With r2SCAN + T-matrix and Boltzmann transport, we obtain for interstitial Ni in zinc-blende GaAs in F-43m (neutral, 1e20 defects/cm³) (remark: this method missed its lab check) a lattice thermal conductivity at 300 K with a boundary scattering length of 20 nm of 5.41 W m-1 K-1, a lattice thermal conductivity at 300 K with a boundary scattering length of 100 nm of 10.1 W m-1 K-1 and a lattice thermal conductivity at 300 K with a boundary scattering length of 1000 nm of 17.1 W m-1 K-1.
Calculations on an O atom (bonded to 2 In, 1 Ga and 1 Zn; to 1 In, 1 Ga and 1 Zn without the defect; 3.99 Å from the defect) at an O vacancy holding one H (charge -1; as H on metal; the missing O was bonded to 1 In, 2 Ga and 1 Zn; nearest metals Ga at 2.0 Å, Zn at 2.0 Å, Ga at 2.2 Å, In at 2.4 Å and Zn at 3.3 Å) in amorphous InGaZnO4 with r2SCAN (remark: such values missed their lab check; a learned potential made the glass; it may ionize in a larger cell; metals trap two of the electrons, and in HSE06 such forms are almost never as stable as charge +1) yield a ¹⁷O quadrupolar coupling constant C_Q of 3.01 MHz and an EFG tensor asymmetry of 0.82.
Calculations on the gas-phase reaction ZnI2 + H2S → ZnI(SH) + HI with transition-state theory on CCSD(T)//PBE0-D3(BJ) (remark: not checked against measurements; the saddle lies below the separated products; the barrier from the reactants' complex may be much higher) yield a log10 of the pseudo-first-order rate coefficient (s⁻¹) at 200 °C under 100 Pa of the co-reactant of -2.3, a log10 of the pseudo-first-order rate coefficient (s⁻¹) at 300 °C under 100 Pa of the co-reactant of -1.2 and a log10 of the pseudo-first-order rate coefficient (s⁻¹) at 400 °C under 100 Pa of the co-reactant of -0.4.
With r2SCAN+rVV10//rev-vdW-DF2, we obtain for cyclo[C(CH3)CH2CH2CH2CH] adsorbed on Al/Sc-terminated Al3Sc(111) (remark: the same calculation in rev-vdW-DF2 missed its lab check on binding energies) an adsorption Gibbs free energy ΔG_ads(T, p) at T = 200 °C and p = 10 Pa, harmonic approximation of 0.57 eV, an adsorption Gibbs free energy ΔG_ads(T, p) at T = 300 °C and p = 10 Pa, harmonic approximation of 0.82 eV and an adsorption Gibbs free energy ΔG_ads(T, p) at T = 400 °C and p = 10 Pa, harmonic approximation of 1.07 eV.
Calculations on MoOF4 adsorbed on amorphous MoO3, OH coverage 4.1 nm⁻² (native MoOx model) (1.46 nm² periodic slab model) with ωB97M-V//r2SCAN+rVV10 (remark: not checked against measurements; one patch of a glass that a learned potential made) yield an E_ads of the molecule (negative = bound) of -0.92 eV.
With r2SCAN with HSE06 band edges, we obtain for Ba on the Al site in zinc-blende aluminum arsenide in F-43m (remark: not converged with the cell's size; this method missed its lab check) an ε(+/0) − Ev of 0.68 eV and an Ec − ε(+/0) of 1.41 eV.
Calculations on the reaction Mo((CH3)3CN)2(NH2)* → Mo((CH3)3CNH)((CH3)3CN)(NH)* on Mo/N-terminated β-Mo2N(001) with RPBE//rev-vdW-DF2 (remark: the program warned about an electronic state) yield a forward barrier Ea,fwd, referenced to the adsorbed reactant of 1.27 eV.
With HSE06 on r2SCAN geometries, we obtain for an In atom (bonded to 5 O; 3.91 Å from the defect) at an O vacancy (charge 0; the missing O was bonded to 1 In, 1 Ga and 2 Zn; nearest metals Zn at 1.5 Å, Ga at 1.7 Å, In at 1.9 Å, Zn at 2.6 Å and Zn at 3.6 Å) in amorphous In-Ga-Zn oxide (In:Ga:Zn = 2:1:2) (remark: such values missed their lab check, which had only other elements; a learned potential made the glass) an indium-115 quadrupolar coupling C_Q of -253 MHz.
With RPBE//rev-vdW-DF2, we obtain for a layer of C6H6 adsorbed on the molybdenum/silicon-terminated (110) face of tetragonal-phase MoSi2 (periodic surface cell of 1.25 square nanometres) (remark: not checked against measurements) an E_ads per adsorbate at 0.8 nm⁻² (average, negative = bound) of 0.30 eV, an E_ads per adsorbate at 1.6 nm⁻² (average, negative = bound) of 0.37 eV, an E_ads per adsorbate at 2.4 nm⁻² (average, negative = bound) of 0.44 eV and an E_ads per adsorbate at 3.2 nm⁻² (average, negative = bound) of 0.43 eV.
With r2SCAN, we obtain for Ni at the Σ7 symmetric tilt grain boundary with [0001] tilt axis and (21-30) boundary plane in hcp Ru (most open Ru substitutional site, solute coverage 1/0.61 nm⁻²) (remark: this method missed its lab check) a segregation energy ΔE_seg from a bulk Ru substitutional site (negative if bound) of -0.10 eV.
Calculations on an interstitial Cr atom in w-aluminum nitride (chemical potentials referenced to the elemental phases) with r2SCAN with HSE06 band edges (remark: a lower state may be missing; an unsure finite-size correction; not checked against measurements) yield an E_form (EF at midgap) of 6.43 eV and a ground-state defect charge for EF − EV = Eg/2 of 2 e.
Calculations on a complex of Ge on the In site and an interstitial F atom in bixbyite indium(III) oxide in Ia-3 (lowest-energy structure taken separately for each charge) with DD-r2SCAN (remark: not checked against measurements) yield a minimum principal component of the elastic dipole tensor for q = 0 (positive = expansive) of -10.5 eV, a middle principal value of the elastic dipole tensor Pij at q = 0 (positive = expands the crystal) of -5.0 eV and a largest principal value of the elastic dipole tensor in charge state 0 (positive for lattice expansion) of -0.9 eV.